Computed values

crystal & system & method & remark & result \\
\hline
clean (110) surface of tungsten & reaction Mo(C6H6)2 → C12H11Mo* + H* (by C-H scission) at a full inhibitor layer of butanethiol (bound by BuSH → C4H9* + S* + ½ H2; 2.7 per nm²), less one molecule per cell,, in-plane cell area 1.48 nm², pressure of the gas 10 Pa & transition-state theory on rev-vdW-DF2//r2SCAN+rVV10 & not checked against measurements; a higher saddle may lie on the way; a spectator ligand has slipped on or left its metal; an unconfirmed saddle; other bonds change too; the inhibitors move aside, over an unknown barrier; with estimated vibrations & log10 of the back-reaction rate constant in s⁻¹ at 250 °C 6.7 \\
amorphous Al₂O₃ surface bearing 7.2 OH groups per nm² & reaction O-H* + AsH3 → O-AsH2* + H2, in-plane cell area 1.11 nm², pressure of the gas 10 Pa & transition-state theory on HSE06-D3(BJ)//r2SCAN+rVV10 & r2SCAN+rVV10 missed its lab check on sticking probabilities; a lower path may exist; a product has no bond to the surface, and might desorb; includes a surface proton's move; one patch of a glass that a learned potential made; the slab has a lower form & log10 of the back-reaction rate constant in s⁻¹ at 250 °C -0.2 \\
amorphous HfO₂ surface bearing 6.7 OH groups per nm² & reaction Hf(NMe2)4 → HfC8H24N4(H)* (in which the surface's O-H bond parts, with what it took from the surface in brackets; Hf(NMe2)4 = tetrakis(dimethylamido)hafnium) at a full inhibitor layer of aniline (bound by aniline + OH* → C6H6N* + H2O; 4.2 per nm²), in-plane cell area 1.19 nm², pressure of the gas 10 Pa & transition-state theory on r2SCAN+rVV10 & not checked against measurements; a product has no bond to the surface, and might desorb; one patch of a glass that a learned potential made; with estimated vibrations & log10 of the back-reaction rate constant in s⁻¹ at 250 °C 4.9 \\
non-crystalline Si₃N₄ with 4.3 surface NH₂ and 4.3 surface NH per square nanometer & reaction N-H* + SiH2I2 → N-SiH2I* + HI, in-plane cell area 1.16 nm², pressure of the gas 10 Pa & transition-state theory on r2SCAN+rVV10 & this method missed its lab check on sticking probabilities; its edge-sharing tetrahedra may be unusually reactive; one patch of a glass that a learned potential made; the adsorbed by-product has given its proton to another atom; the slab has a lower form & log10 of the back-reaction rate constant in s⁻¹ at 250 °C 3.0 \\
clean (0001) surface of ruthenium & reaction Ru(chd)(CO)3 → Ru(chd)(CO)2* + CO* (Ru(chd)(CO)3 = tricarbonyl(1,3-cyclohexadiene)ruthenium) at a full inhibitor layer of aniline (bound by aniline → C6H6N* + ½ H2; 1.9 per nm²), in-plane cell area 1.57 nm², pressure of the gas 10 Pa & transition-state theory on rev-vdW-DF2//r2SCAN+rVV10 & not checked against measurements; from a constrained structure, not a true saddle; with estimated vibrations & log10 of the back-reaction rate constant in s⁻¹ at 250 °C 7.3; log10 of the reaction probability at 250 °C 0.0 \\
bare (100) face of TiN & reaction MoO2Cl2 → MoO2Cl* + Cl* at a full inhibitor layer of HCOOH (bound by HCOOH → CHO2* + ½ H2; 5.6 per nm²), less one molecule per cell,, in-plane cell area 1.78 nm², pressure of the gas 10 Pa & transition-state theory on rev-vdW-DF2//r2SCAN+rVV10 & not checked against measurements; from a constrained structure, not a true saddle; with estimated vibrations & log10 of the back-reaction rate constant in s⁻¹ at 400 °C 12.0; log10 of the forward turnover frequency in s⁻¹ at 400 °C, neglecting the reverse reaction 4.2 \\
bare C54 TiSi₂(001) surface & reaction MoO2Cl2 → MoO2Cl* + Cl* at a full inhibitor layer of acetylacetone (enol) (bound by Hacac → C5H7O2* + H*; 2.6 per nm²), in-plane cell area 1.57 nm², pressure of the gas 10 Pa & transition-state theory on r2SCAN+rVV10 & not checked against measurements; from a constrained structure, not a true saddle; other bonds change too; the inhibitors move aside, over an unknown barrier; the slab has a lower form; the top may be a constrained point on the way into the layer; with estimated vibrations & log10 of the back-reaction rate constant in s⁻¹ at 400 °C 6.3 \\
bare Cu(111) & reaction RuO4 → RuO4* (between the inhibitors) at a full inhibitor layer of benzenethiol (bound by PhSH → C6H5S* + ½ H2; 5.4 per nm²), less one molecule per cell,, 1.48 nm² cell, gas at 10 Pa & transition-state theory on r2SCAN+rVV10 & not checked against measurements; from a constrained structure, not a true saddle; the inhibitors move aside, over an unknown barrier; the top may be a constrained point on the way into the layer; with estimated vibrations & log10 of the back-reaction rate constant in s⁻¹ at 250 °C -11.6; log10 of the reaction probability at 250 °C -2.3 \\
Cu₂O(100) slab with 5.6 bridge-bonded OH per nm² (native Cu oxide model) & reaction O-H* + MoCl5 → O-MoCl4* + HCl, in-plane cell area 1.43 nm², pressure of the gas 10 Pa & transition-state theory on HSE06-D3(BJ)//r2SCAN+rVV10 & r2SCAN+rVV10 missed its lab check on sticking probabilities; a lower path may exist; its electronic state is in doubt & log10 of the back-reaction rate constant in s⁻¹ at 250 °C 6.7; log10 of the reaction probability at 250 °C 0.0 \\
amorphous SiO₂ surface bearing 4.1 OH groups per nm² & reaction O-H* + Hf(MeCp)2Me2 → O-Hf(MeCp)2Me* + CH4 (Hf(MeCp)2Me2 = dimethylbis(methylcyclopentadienyl)hafnium) at a full inhibitor layer of (dimethylamino)trimethylsilane (bound by SiMe3(NMe2) + H* → SiC3H9* + C2H7N; 2.8 per nm²), in-plane cell area 1.45 nm², pressure of the gas 10 Pa & transition-state theory on ωB97M-V//r2SCAN+rVV10 & not checked against measurements; a spectator ligand has slipped on or left its metal; from a constrained structure, not a true saddle; one patch of a glass that a learned potential made; the slab has a lower form; with estimated vibrations & log10 of the back-reaction rate constant in s⁻¹ at 250 °C 2.6 \\
clean (0001) surface of cobalt & reaction Hf(NMe2)4 → C8H23HfN4* + H* (by C-H scission; Hf(NMe2)4 = tetrakis(dimethylamido)hafnium) at a full inhibitor layer of 3-hexyne (bound by hexyne → C6H9* + ½ H2; 3.4 per nm²), in-plane cell area 1.47 nm², pressure of the gas 10 Pa & transition-state theory on optB88-vdW//r2SCAN+rVV10 & not checked against measurements; a higher saddle may lie on the way; a product has no bond to the surface, and might desorb; with estimated vibrations & log10 of the back-reaction rate constant in s⁻¹ at 250 °C 2.5 \\
AlN(0001), with NH2 on three in four of the top Al atoms and NH3 on the rest, carrying the product of N-H* + Mo(NtBu)2(NMe2)2 → N-Mo(NtBu)2(NMe2)* + HNMe2 & reaction Mo(NtBu)2(NMe2)* + H2 → MoH(NtBu)2* + HNMe2, in-plane cell area 1.00 nm², pressure of the gas 10 Pa & transition-state theory on HSE06-D3(BJ)//r2SCAN+rVV10 & not checked against measurements; the polar slab has an unscreened field; the precursor's own reaction is doubtful; the reference surface relaxed to a lower form & log10 of the back-reaction rate constant in s⁻¹ at 250 °C -1.5; Arrhenius activation energy for product desorption into the gas phase at 250 °C 0.33 eV; decadic logarithm of the rate constant for release of the gaseous product from the surface in s⁻¹ at 250 °C 12.8; log10 of the reaction probability at 250 °C -19.0 \\